Computed values

Calculations on ordered Sc0.5Ga0.5N (space group P4/mmm) (-0.5% (100) biaxial strain) with PBEsol yield an energy relative to the unstrained cell of 0.870 meV/atom and a mean in-plane stress, positive in tension of -2.365 GPa. With PET-OMat-S (machine-learned potential), we obtain for PdCoTe4 (space group P2/m) ((001) biaxial strain, ε∥ = -2.4%, ε⊥ = 0) an energy relative to the unstrained cell of 9.486 meV/atom and a mean in-plane stress, positive in tension of -2.784 GPa. Calculations on silicon dicarbide (space group P-3m1) ((0001) biaxial strain, ε∥ = +1%, ε⊥ = 0) with non-SCC DFTB (tight binding) yield an energy relative to the unstrained cell of 3.477 meV/atom and a mean in-plane stress, positive in tension of 5.806 GPa. Calculations on cubic perovskite caesium magnesium fluoride ((001) biaxial strain, ε∥ = +2.4%, ε⊥ = 0) with PBE yield an energy relative to the unstrained cell of 7.177 meV/atom and a mean in-plane stress, positive in tension of 2.856 GPa. With SevenNet-l3i5 (machine-learned potential), we obtain for Sn2GeSiO8 (space group Pm) (-1.5% (001) biaxial strain) an energy relative to the unstrained cell of 4.496 meV/atom and a mean in-plane stress, positive in tension of -4.529 GPa. Calculations on MoReO6 (space group P4/nmm) (-3% (001) biaxial strain) with MACE-MPA-0 (machine-learned potential) yield an energy relative to the unstrained cell of 28.59 meV/atom and a mean in-plane stress, positive in tension of -8.369 GPa. Calculations on ReSSe (space group P-3m1) (+2% (0001) biaxial strain) with PBE+D3(BJ) (remark: doubtful) yield an energy relative to the unstrained cell of 5.158 meV/atom. With PET-OMat-S (machine-learned potential), we obtain for α-trisilicon tetranitride (shear strain of +4.5% between the [1-100] and [0001] directions) an energy relative to the unstrained cell of 8.354 meV/atom and a shear stress of 5.698 GPa. With PET-OMat-S (machine-learned potential), we obtain for a 2D slab of ZrHfSe2Te2 (strained +1.2% along both in-plane axes) an energy relative to the unstrained cell of 2.361 meV/atom and a mean in-plane stress, positive in tension of 0.712 N/m. With PET-OMat-S (machine-learned potential), we obtain for ordered InP0.5As0.5 (space group R3m) ((0001) biaxial strain, ε∥ = +3%, ε⊥ = 0) an energy relative to the unstrained cell of 19.15 meV/atom and a mean in-plane stress, positive in tension of 3.366 GPa. With PBE+D4, we obtain for BiSbTe3 (space group R3m) (+1.5% uniaxial strain along [1-100], other dimensions held) an energy relative to the unstrained cell of 1.847 meV/atom and a uniaxial stress, positive in tension of 1.166 GPa. With PET-OMat-S (machine-learned potential), we obtain for ordered Ge0.625Sn0.375 (space group P3m1) (-1.2% [0001] uniaxial strain) an energy relative to the unstrained cell of 1.264 meV/atom and a uniaxial stress, positive in tension of -1.170 GPa. With PET-MAD-S 1.6 (machine-learned potential), we obtain for VWTa4C6 (space group P3m1) (-2.4% (0001) biaxial strain) an energy relative to the unstrained cell of 16.47 meV/atom and a mean in-plane stress, positive in tension of -10.70 GPa. Calculations on CdB2HfO6 (space group R-3) (+1.6% (0001) biaxial strain) with PBEsol yield an energy relative to the unstrained cell of 4.644 meV/atom and a mean in-plane stress, positive in tension of 4.487 GPa. With PBE, we obtain for cubic perovskite potassium metaniobate (+2% (001) biaxial strain) an energy relative to the unstrained cell of 13.08 meV/atom and a mean in-plane stress, positive in tension of 7.638 GPa. Calculations on Cs2NaInCl6 (space group Fm-3m) (+1.6% biaxial strain in the (001) plane) with PBEsol yield an energy relative to the unstrained cell of 1.759 meV/atom and a mean in-plane stress, positive in tension of 0.686 GPa.